[HSE06+SOC] CdTe/Zn0.3125Cd0.0625Mg0.625Te heterojunction on a (001) CdTe substrate: band offset CBM(second layer) − CBM(first layer) = 0.667 eV, band offset VBM(first layer) − VBM(second layer) = 0.329 eV, theoretical band gap of the first layer = 1.27 eV, theoretical band gap of the second layer = 2.26 eV
[r2SCAN meta-GGA] Ba3Ti on amorphous HfO2 (remark: a learned potential made the glass; this method failed a lab check: effective work function on HfO₂): gate electrode EWF = 3.26 eV
[r2SCAN+rVV10 with HSE06 band edges] film of Ag (111) on SrN2O6 (111) (remark: this method failed a lab check: a barrier's change between two metals on one substrate): n-type barrier height = 0.686 eV, p-type barrier height = 5.10 eV
[r2SCAN meta-GGA] Zn5Mn4O9 in No. 36, partner: Pt(111), face: (1 0 0): r2SCAN work of adhesion to Pt(111) = 1.88 J/m²
[r2SCAN+rVV10 with HSE06 band edges] PtTeS on PtSSe: band offset CBM(top layer) − CBM(bottom layer) = -1.14 eV
[r2SCAN+rVV10 with HSE06 band edges] tetragonal PbTiO3 (100) on Si3Ge (210) [diamond structure (310)]: band offset VBM(film) − VBM(substrate) = -2.16 eV, band offset CBM(film) − CBM(substrate) = -0.126 eV
[r2SCAN+rVV10] KLaO2 (0001) on a RbNdO2 (0001) substrate, coincidence cell 3: work of interfacial separation = 1.48 J/m², smallest cross-interface atomic separation = 2.87 Å, interface dipole barrier = 0.176 eV
[r2SCAN+rVV10] W (110)–baddeleyite-type ZrO2 (001) interface (remark: this method failed a lab check: a work of adhesion's change between two substrates): work of separation (WoS) = 2.28 J/m², W_ad (capped at 2γ_metal) = 2.28 J/m², contact angle (CA) = 115 degrees